Simulation summary

r2SCAN+D3(BJ) predicts that a nanosheet of ordered SnPtS3.5Se0.5 [Cm] (thickness of 2 layers) has a cleavage energy of 0.32 J/m2.
HSE06@PBE predicts that C replacing N (site 1 of 2) in phenacite-type Ge3N4 (1-in-16 replacement) (remark: doubtful) has a computed widest gap near the Fermi level of 2.041 eV.
PW91 gives a nanosheet of PbSnSe2 (remark: doubtful) an electron affinity of 3.01 eV.
PBE+D3 gives a nanosheet of ordered BiSbSe1.5Te1.5 [C2/m] (layer number N = 1) an electron affinity of 4.57 eV.
PET-MAD-S 1.6 (machine-learned potential) predicts that AlIn3N4 [P3m1] has a volume of 14.2 Å³/atom.
DFT (PBEsol) gives P replacing S (site 3 of 6) in Cd2HgS3 [P3m1] (1-in-18 replacement) a computed gap between filled and empty levels of 0.000 eV.
PBE+D3(BJ) gives a sheet of AgP2VSe6 [C2] (1 layer) a net magnetic moment of 0.20 μB/atom.
DFT-LDA predicts that the (100) surface of HfSnO4 [Cmmm] (10.2 Å film) has an electron affinity of 6.47 eV.